At the LAK on r2SCAN geometries level, a Zn atom (bonded to 4 O; 3.03 Å from the defect) at an O vacancy (charge +2; the missing O was bonded to 1 Ga and 2 Zn; nearest metals Zn at 2.2 Å, Ga at 2.7 Å, Zn at 2.8 Å, Zn at 3.0 Å and Ga at 3.5 Å) in a-InGaZnO4 model prepared by cooling at 3 K/ps (remark: such values missed their lab check; a learned potential made the glass; includes a lasting rearrangement of the glass) shows a ⁶⁷Zn quadrupolar coupling constant C_Q of 29.3 MHz.
At the harmonic transition-state theory on RPBE//rev-vdW-DF2 level, the reaction Ir(EtCp)(CO)2* → Ir(CO)2* + (EtCp)* on Ir(111) precovered with 1.9 (EtCp) per nm² (1.61 nm² of surface per periodic cell) (remark: an adsorbate's ring lies on the surface, and has nearly left its metal; the barrier may be too high, as the path starts above the reactants' lowest state; may be too fast, as any rise to the separated fragments isn't counted; the reactant is unbound in this method, so this means little) shows a lg(k_fwd/s⁻¹) at 200 °C of 5.0, a lg(k_fwd/s⁻¹) at 300 °C of 6.5 and a lg(k_fwd/s⁻¹) at 400 °C of 7.6.